DFT results

Hg2Sb3Cl (space group C2/c) by vdW-DF3-opt2 => magnetization M 0.00 Bohr magnetons per atom
SiSeS (space group P21/c) by optB86b-vdW => magnetization M 0.00 Bohr magnetons per atom
Mn2Pt5Al (space group P4/mmm) by DFT (r2SCAN) => magnetization M 0.03 Bohr magnetons per atom
Tm2Si9B36C (space group Cm) by DFT (r2SCAN) (remark: 4f moments left out) => magnetization M 0.00 Bohr magnetons per atom
ScNbGe (space group P4/nmm) by DFT-PBEsol => magnetization M 0.00 Bohr magnetons per atom
LiMgPt2Al2 (space group P-3m1) by DFT (r2SCAN) => magnetization M 0.00 Bohr magnetons per atom
tribarium tungstate (Ba3WO6) (space group Fm-3m) by hybrid DFT (HSE06) => magnetization M 0.00 Bohr magnetons per atom
Ag8Bi7CrF32 (space group C2/m) by r2SCAN0 (remark: the magnetic order is undecided) => magnetization M 0.06 Bohr magnetons per atom